Calculated properties

amorphous In-Ga-Zn oxide (In:Ga:Zn = 2:1:1), O atom (bonded to 1 In, 1 Ga and 1 Zn; 1.64 Å from the defect) at interstitial H (charge +1; as a hydroxyl; nearest metals Ga at 2.4 Å, In at 2.5 Å, Zn at 2.6 Å, In at 2.6 Å and Zn at 3.0 Å)
functional: r²SCAN
remark: such values missed their lab check; a learned potential made the glass
C_Q(¹⁷O): -3.39 MHz
η<sub>Q</sub>: 0.75

non-crystalline In–Ga–Zn oxide with [In]:[Ga]:[Zn] = 3:1:2, O atom (bonded to 4 In; 2.89 Å from the defect) at an O vacancy holding two H (charge +2; as one H on metal and a hydroxyl; the missing O was bonded to 2 In, 1 Ga and 1 Zn; nearest metals In at 2.0 Å, In at 2.2 Å, Ga at 2.2 Å, Zn at 2.9 Å and Ga at 3.4 Å)
functional: HSE06 on r²SCAN geometries
remark: such values missed their lab check; a learned potential made the glass
C_Q(¹⁷O): 1.88 MHz

amorphous InGaZnO4 of low density (5.24 g/cm³), O atom (bonded to 1 In and 2 Ga; 4.00 Å from the defect) at interstitial H (charge +1; as a hydroxyl; nearest metals Ga at 2.4 Å, Zn at 2.5 Å, Ga at 2.7 Å, Ga at 3.4 Å and Zn at 3.5 Å)
functional: HSE06 on r²SCAN geometries
remark: such values missed their lab check; a learned potential made the glass
C_Q(¹⁷O): 5.61 MHz

amorphous indium-gallium oxide (1:1 In:Ga), O atom (bonded to 3 In and 1 Ga at 1.98 to 2.32 Å), undefected host, quenched structure no. 1
functional: HSE06 on r²SCAN geometries
remark: such values missed their lab check; a learned potential made the glass
C_Q(¹⁷O): 2.61 MHz

amorphous In-Ga-Zn oxide (In:Ga:Zn = 1:1:4), O atom (bonded to 1 In and 3 Zn; 3.02 Å from the defect) at an O vacancy holding one H (charge +1; as H on metal; the missing O was bonded to 4 Zn; nearest metals Zn at 2.1 Å, Zn at 2.3 Å, Zn at 2.4 Å, Zn at 2.6 Å and Zn at 3.3 Å)
functional: LAK on r²SCAN geometries
remark: such values missed their lab check; a learned potential made the glass; includes a lasting rearrangement of the glass
C_Q(¹⁷O): 2.25 MHz

amorphous indium-zinc oxide (1:5 In:Zn), O atom (bonded to 2 In and 2 Zn; 3.23 Å from the defect) at interstitial H (charge -1; as H on metal; nearest metals Zn at 1.7 Å, Zn at 1.7 Å, In at 2.7 Å, In at 3.0 Å and Zn at 3.0 Å)
functional: LAK on r²SCAN geometries
remark: such values missed their lab check; a learned potential made the glass; usually not the lowest form at this charge
C_Q(¹⁷O): -2.12 MHz

non-crystalline In–Ga–Zn oxide with [In]:[Ga]:[Zn] = 5:1:3, O atom (bonded to 2 In and 2 Zn; 2.71 Å from the defect) at an O vacancy (charge +2; the missing O was bonded to 3 In and 1 Zn; nearest metals In at 2.3 Å, In at 2.7 Å, Zn at 2.7 Å, In at 2.8 Å and In at 3.4 Å)
functional: HSE06 on r²SCAN geometries
remark: such values missed their lab check; a learned potential made the glass; includes a lasting rearrangement of the glass; the sign means little, as η is near 1
C_Q(¹⁷O): 2.07 MHz

non-crystalline In–Ga–Zn oxide with [In]:[Ga]:[Zn] = 1:3:2, O atom (bonded to 1 In and 2 Ga; 1.54 Å from the defect) at interstitial H (charge +1; as a hydroxyl; nearest metals Zn at 2.5 Å, In at 2.5 Å, Ga at 2.5 Å, Zn at 2.6 Å and In at 2.7 Å)
functional: LAK on r²SCAN geometries
remark: such values missed their lab check; a learned potential made the glass
C_Q(¹⁷O): 3.29 MHz

amorphous In-Zn oxide (In:Zn = 1:2), O atom (bonded to 3 In; 1.83 Å from the defect) at interstitial H (charge +1; as a hydroxyl; nearest metals Zn at 2.5 Å, Zn at 2.5 Å, In at 2.7 Å, In at 2.9 Å and Zn at 3.1 Å)
functional: HSE06 on r²SCAN geometries
remark: such values missed their lab check; a learned potential made the glass; includes a lasting rearrangement of the glass
C_Q(¹⁷O): 3.10 MHz

amorphous In-Ga-Zn oxide (In:Ga:Zn = 1:3:6), O atom (bonded to 1 In, 2 Ga and 1 Zn; 2.72 Å from the defect) at interstitial H (charge -1; as a hydroxyl; nearest metals Ga at 2.4 Å, Zn at 2.5 Å, Zn at 2.6 Å, Zn at 2.7 Å and Ga at 2.9 Å)
functional: HSE06 on r²SCAN geometries
remark: such values missed their lab check; a learned potential made the glass; metals trap two of the electrons, and in HSE06 such forms are almost never as stable as charge +1; includes a lasting rearrangement of the glass
C_Q(¹⁷O): -2.52 MHz

non-crystalline In–Ga–Zn oxide with [In]:[Ga]:[Zn] = 3:2:1, O atom (bonded to 3 In and 1 Ga; 3.84 Å from the defect) at interstitial H (charge +1; as a hydroxyl; nearest metals Ga at 2.4 Å, In at 2.6 Å, In at 2.9 Å, In at 2.9 Å and In at 3.1 Å)
functional: LAK on r²SCAN geometries
remark: such values missed their lab check; a learned potential made the glass; includes a lasting rearrangement of the glass
C_Q(¹⁷O): 3.08 MHz

non-crystalline In–Ga–Zn oxide with [In]:[Ga]:[Zn] = 4:1:1, O atom (bonded to 2 In and 1 Ga; 2.50 Å from the defect) at an O vacancy holding one H (charge -1; as H on metal; the missing O was bonded to 3 In and 1 Ga; nearest metals In at 1.6 Å, In at 1.7 Å, In at 2.5 Å, In at 3.3 Å and In at 3.4 Å)
functional: LAK on r²SCAN geometries
remark: such values missed their lab check; a learned potential made the glass; it may ionize in a larger cell; metals trap two of the electrons, and in HSE06 such forms are almost never as stable as charge +1
C_Q(¹⁷O): 5.65 MHz

amorphous indium-zinc oxide (2:1 In:Zn), O atom (bonded to 3 In and 1 Zn at 2.10 to 2.21 Å), undefected host, quenched structure no. 2
functional: HSE06 on r²SCAN geometries
remark: such values missed their lab check; a learned potential made the glass
C_Q(¹⁷O): -2.79 MHz

amorphous In-Ga-Zn oxide (In:Ga:Zn = 1:1:2), O atom (bonded to 1 In, 1 Ga and 1 Zn; 3.82 Å from the defect) at interstitial H (charge +1; as a hydroxyl; nearest metals In at 2.5 Å, Zn at 2.5 Å, In at 2.7 Å, In at 2.7 Å and Zn at 2.7 Å)
functional: LAK on r²SCAN geometries
remark: such values missed their lab check; a learned potential made the glass
C_Q(¹⁷O): 4.78 MHz

amorphous In-Ga-Zn oxide (In:Ga:Zn = 3:1:1), O atom (bonded to 3 In at 2.08 to 2.17 Å), defect-free, quenched sample 3
functional: r²SCAN
remark: such values missed their lab check; a learned potential made the glass
C_Q(¹⁷O): -4.11 MHz
η<sub>Q</sub>: 0.53

amorphous indium-gallium oxide (2:1 In:Ga), O atom (bonded to 2 In and 1 Ga; 3.46 Å from the defect) at an O vacancy holding two H (charge +2; as one H on metal and a hydroxyl; the missing O was bonded to 3 In and 1 Ga; nearest metals In at 2.1 Å, Ga at 2.1 Å, In at 2.4 Å, In at 2.6 Å and In at 3.3 Å)
functional: LAK on r²SCAN geometries
remark: such values missed their lab check; a learned potential made the glass
C_Q(¹⁷O): 4.10 MHz

non-crystalline In–Ga–Zn oxide with [In]:[Ga]:[Zn] = 2:1:3, O atom (bonded to 3 In and 1 Zn; 3.75 Å from the defect) at an O vacancy holding two H (charge +2; as one H on metal and a hydroxyl; the missing O was bonded to 1 In and 2 Zn; nearest metals Zn at 1.9 Å, In at 2.2 Å, Zn at 2.4 Å, In at 3.1 Å and Zn at 3.6 Å)
functional: LAK on r²SCAN geometries
remark: such values missed their lab check; a learned potential made the glass
C_Q(¹⁷O): -1.95 MHz

amorphous gallium-zinc oxide (5:1 Ga:Zn), O atom (bonded to 2 Ga and 1 Zn; 3.90 Å from the defect) at interstitial H (charge -1; as H on metal; nearest metals Ga at 1.5 Å, Ga at 2.0 Å, Ga at 3.2 Å, Zn at 3.3 Å and Ga at 3.6 Å)
functional: LAK on r²SCAN geometries
remark: such values missed their lab check; a learned potential made the glass; usually not the lowest form at this charge; includes a lasting rearrangement of the glass
C_Q(¹⁷O): 4.12 MHz

amorphous indium-gallium oxide (1:5 In:Ga), O atom (bonded to 1 In and 2 Ga; 3.39 Å from the defect) at an O vacancy (charge +2; the missing O was bonded to 2 In and 2 Ga; nearest metals Ga at 2.0 Å, In at 2.4 Å, In at 3.0 Å, Ga at 3.1 Å and In at 3.3 Å)
functional: HSE06 on r²SCAN geometries
remark: such values missed their lab check; a learned potential made the glass; includes a lasting rearrangement of the glass
C_Q(¹⁷O): 5.77 MHz

amorphous gallium-zinc oxide (1:5 Ga:Zn), O atom (bonded to 1 Ga and 2 Zn; 3.94 Å from the defect) at interstitial H (charge -1; as H on metal; nearest metals Ga at 1.6 Å, Zn at 2.0 Å, Zn at 2.8 Å, Zn at 2.9 Å and Zn at 3.1 Å)
functional: LAK on r²SCAN geometries
remark: such values missed their lab check; a learned potential made the glass; usually not the lowest form at this charge; includes a lasting rearrangement of the glass; the sign means little, as η is near 1
C_Q(¹⁷O): -4.12 MHz

amorphous Ga<sub>2</sub>O<sub>3</sub> (a-Ga<sub>2</sub>O<sub>3</sub>), O atom (bonded to 4 Ga; to 3 Ga without the defect; 3.80 Å from the defect) at an O vacancy (charge +2; the missing O was bonded to 3 Ga; nearest metals Ga at 1.9 Å, Ga at 2.0 Å, Ga at 2.1 Å, Ga at 2.7 Å and Ga at 2.9 Å)
functional: HSE06 on r²SCAN geometries
remark: such values missed their lab check; a learned potential made the glass
C_Q(¹⁷O): 3.47 MHz

non-crystalline In–Ga–Zn oxide with [In]:[Ga]:[Zn] = 10:1:1, O atom (bonded to 3 In and 1 Ga; 3.40 Å from the defect) at an O vacancy (charge +2; the missing O was bonded to 3 In; nearest metals In at 1.7 Å, In at 2.3 Å, In at 2.4 Å, In at 3.1 Å and In at 3.3 Å)
functional: LAK on r²SCAN geometries
remark: such values missed their lab check; a learned potential made the glass; includes a lasting rearrangement of the glass
C_Q(¹⁷O): -2.10 MHz

amorphous indium-zinc oxide (1:1 In:Zn), O atom (bonded to 1 In and 3 Zn; 3.22 Å from the defect) at an O vacancy (charge 0; the missing O was bonded to 1 In and 3 Zn; nearest metals Zn at 1.5 Å, Zn at 1.7 Å, Zn at 1.7 Å, Zn at 2.7 Å and In at 3.0 Å)
functional: HSE06 on r²SCAN geometries
remark: such values missed their lab check; a learned potential made the glass; it may ionize in a larger cell; includes a lasting rearrangement of the glass
C_Q(¹⁷O): -1.74 MHz

non-crystalline In–Ga–Zn oxide with [In]:[Ga]:[Zn] = 1:2:1, O atom (bonded to 3 Ga; 2.82 Å from the defect) at interstitial H (charge +1; as a hydroxyl; nearest metals Ga at 2.4 Å, Ga at 2.4 Å, Ga at 2.7 Å, Ga at 2.8 Å and Ga at 3.2 Å)
functional: r²SCAN
remark: such values missed their lab check; a learned potential made the glass; includes a lasting rearrangement of the glass
C_Q(¹⁷O): 4.91 MHz
η<sub>Q</sub>: 0.29

non-crystalline In–Ga–Zn oxide with [In]:[Ga]:[Zn] = 2:1:2, O atom (bonded to 1 Ga and 2 Zn; to 1 In and 2 Zn without the defect; 2.68 Å from the defect) at interstitial H (charge -1; as a hydroxyl; nearest metals Ga at 2.5 Å, Ga at 2.6 Å, Zn at 2.7 Å, Zn at 2.7 Å and Zn at 3.0 Å)
functional: r²SCAN
remark: such values missed their lab check; a learned potential made the glass; it may ionize in a larger cell; metals trap two of the electrons, and in HSE06 such forms are almost never as stable as charge +1; includes a lasting rearrangement of the glass
C_Q(¹⁷O): 4.58 MHz
η<sub>Q</sub>: 0.38